Calculated properties

Formula  Symmetry  Theory  Th mass concentration at the RPA equilibrium volume [g cm⁻³]
P2 Pt1 Th2  P63/mmc  derived from the RPA on the volume (on r2SCAN's orbitals)  7.06
ThNiGe3  P2/m  derived from the RPA on the volume (on r2SCAN's orbitals)  4.13
C2 Sb1 Th2  C2/c  derived from the RPA on the volume (on r2SCAN's orbitals)  7.06
P3 S1 Th4  R-3m  derived from the RPA on the volume (on r2SCAN's orbitals)  7.94
rock-salt ThN  Fm-3m  derived from the RPA on the volume (on r2SCAN's orbitals)  11.23
B2 C1 Th1  R-3m  derived from the RPA on the volume (on r2SCAN's orbitals)  7.84